ordered Cd0.5Zn0.5O (P3m1), nitrogen at the oxygen position (next to 4 Zn), substitution level 1/16 | DFT-PBEsol (remark: doubtful: the moment doesn't fit the electron count, so bands are partly filled on this k-mesh) | net spin moment of the cell 0.810 μB | largest spin moment on one atom 0.243 μB
ScGaO3 (R3c), tin at the gallium position, substitution level 1/8 | DFT-PBE (remark: doubtful) | net spin moment of the cell 0.481 μB | largest spin moment on one atom 0.148 μB
CeNiAs (P63/mmc), neutral Ce vacancy, 24-atom cell | DFT-PBEsol | net spin moment of the cell 3.538 μB | largest spin moment on one atom 0.467 μB
KLiMnO2 (C2/m), iron at the manganese position, substitution level 1/6 | LAK | net spin moment of the cell 29 μB | largest spin moment on one atom 4.332 μB
delafossite CuRhO2, neutral copper-on-rhodium antisite, 28-site supercell | DFT-PBE | net spin moment of the cell 2 μB | largest spin moment on one atom 0.645 μB
ordered AlP0.8As0.2 (Cm), neutral phosphorus vacancy defect (site 1 of 2), 30-site supercell | DFT-r2SCAN | net spin moment of the cell 0.998 μB | largest spin moment on one atom 0.062 μB
Mg2ZnO3 (P2/m), Li substituting for Zn, 1 in 8 | DFT-PBEsol (remark: doubtful: the moment doesn't fit the electron count, so bands are partly filled on this k-mesh) | net spin moment of the cell 0.890 μB | largest spin moment on one atom 0.067 μB
ordered In0.4Al0.6P0.8As0.2 (R3m), germanium at the indium position (next to 4 P), substitution level 1/8 | DFT-r2SCAN (remark: doubtful: the moment doesn't fit the electron count, so bands are partly filled on this k-mesh) | net spin moment of the cell 0.700 μB | largest spin moment on one atom 0.104 μB
Mg4STe3 (P3m1), Sb substituting for Te (site 3 of 3), 1 in 12 | r²SCAN+rVV10 (remark: doubtful: the moment doesn't fit the electron count, so bands are partly filled on this k-mesh) | net spin moment of the cell 0.778 μB | largest spin moment on one atom 0.218 μB
CoCO3 (R-3c), Cu substituting for Co, 1 in 8 | DFT-PBEsol (remark: doubtful: the moment doesn't fit the electron count, so bands are partly filled on this k-mesh) | net spin moment of the cell 3.794 μB | largest spin moment on one atom 2.562 μB
ordered W0.5Mo0.5S1.75Te0.25 (P3m1), antimony at the tungsten position (next to 6 S), substitution level 1/6 | PBE+D3(BJ) (remark: doubtful) | net spin moment of the cell 0.099 μB | largest spin moment on one atom 0.031 μB
Hf3SSe5 (P3m1), neutral hafnium vacancy defect (site 3 of 3), 63-site supercell | HSE06+D3(BJ) (remark: doubtful: the moment doesn't fit the electron count, so bands are partly filled on this k-mesh) | net spin moment of the cell 3 μB | largest spin moment on one atom 0.287 μB
ordered Hf0.5Zr0.5S2 (P-3m1), antimony at the sulfur position (next to 3 Hf), substitution level 1/16 | r²SCAN+D3(BJ) (remark: doubtful: the moment doesn't fit the electron count, so bands are partly filled on this k-mesh) | net spin moment of the cell 0.558 μB | largest spin moment on one atom 0.153 μB
ordered Ge1.5Si1.5N4 (Pm), neutral silicon vacancy defect (site 2 of 3), 42-site supercell | DFT-r2SCAN | net spin moment of the cell 4 μB | largest spin moment on one atom 0.658 μB
Na2HPO4 (P21), nitrogen at the oxygen position (site 4 of 4), substitution level 1/16 | DFT-r2SCAN | net spin moment of the cell 1 μB
ordered Ge0.25Si0.75O2 (Cmmm), phosphorus at the oxygen position (site 1 of 3), substitution level 1/16 | mBJ | net spin moment of the cell 1 μB | largest spin moment on one atom 0.530 μB
ordered InP0.5Sb0.5 (P3m1), neutral phosphorus-on-indium antisite (next to 1 P and 3 Sb), 36-site supercell | PBE0 | net spin moment of the cell 2 μB | largest spin moment on one atom 0.102 μB
tetragonal SrHfO3 (I4/mcm), vanadium at the hafnium position, substitution level 1/8 | PBEsol+U | net spin moment of the cell 1.001 μB | largest spin moment on one atom 1.075 μB
MgGeN2 (P3m1), neutral nitrogen vacancy defect (next to 1 Ge and 3 Mg), 36-atom supercell, -2.25% in-plane biaxial strain, (0001)-oriented in the ordered crystal's frame | DFT-PBEsol (remark: doubtful: the moment doesn't fit the electron count, so bands are partly filled on this k-mesh) | net spin moment of the cell 0.777 μB | largest spin moment on one atom 0.035 μB
orthorhombic La2Ti2O7 (Cmc21), neutral oxygen vacancy defect (site 1 of 7), 44-site supercell | DFT-PBE (remark: doubtful) | net spin moment of the cell 0.210 μB | largest spin moment on one atom 0.059 μB
ordered MgSn0.5Si0.5O3 (R3), boron at the silicon position, substitution level 1/4 | revTPSS | net spin moment of the cell 1 μB | largest spin moment on one atom 0.206 μB
HfCoNiSi2 (C2/m), gold at the cobalt position, substitution level 1/6 | DFT-PBEsol (remark: doubtful) | net spin moment of the cell 1.792 μB
AgCuBr2 (R3m), manganese at the silver position, substitution level 1/7 | DFT-PBE (remark: doubtful: the moment doesn't fit the electron count, so bands are partly filled on this k-mesh) | net spin moment of the cell 4.868 μB | largest spin moment on one atom 4.166 μB
ordered In0.25Ga0.75Se0.75S0.25 (P3m1), cadmium at the gallium position (site 1 of 3), with 8.33% cadmium | r²SCANh+D4 (remark: doubtful) | net spin moment of the cell 0.500 μB | largest spin moment on one atom 0.052 μB
ScInN2 (P3m1), neutral In vacancy, under -2% of biaxial strain in the (0001) plane, 36-atom cell | DFT-PBEsol | net spin moment of the cell 3 μB | largest spin moment on one atom 0.510 μB
BN (Fmm2), neutral nitrogen vacancy defect, 24-site supercell | rev-vdW-DF2 (remark: doubtful: the moment doesn't fit the electron count, so bands are partly filled on this k-mesh) | net spin moment of the cell 0.716 μB | largest spin moment on one atom 0.069 μB
Ag2CdO4 (I41/amd), neutral H interstitial, 28-atom cell | PBEsol+D3(BJ) (remark: doubtful: the moment doesn't fit the electron count, so bands are partly filled on this k-mesh) | net spin moment of the cell 0.532 μB | largest spin moment on one atom 0.065 μB
ordered In0.25Ga0.75Se (P3m1), tin at the gallium position (site 3 of 3), with 16.7% tin | PBE+D3(BJ) (remark: doubtful) | net spin moment of the cell 0.155 μB | largest spin moment on one atom 0.020 μB
MgF2 (Pa-3), oxygen at the fluorine position, substitution level 1/16 | revPBE | net spin moment of the cell 1 μB | largest spin moment on one atom 0.836 μB
SrTiO3 (R3m), neutral titanium vacancy defect, 35-site supercell | DFT-PBEsol (remark: doubtful) | net spin moment of the cell 4 μB
ordered Mg0.5Zn0.5Al2O4 (F-43m), nitrogen at the oxygen position (next to 3 Al and 1 Mg), with 12.5% nitrogen | PBE+U | net spin moment of the cell 1 μB | largest spin moment on one atom 0.524 μB
ordered WS0.5Se1.5 (P-3m1), neutral tungsten vacancy defect (next to 6 Se), 36-site supercell | DFT (LDA) (remark: doubtful) | net spin moment of the cell 0.290 μB | largest spin moment on one atom 0.047 μB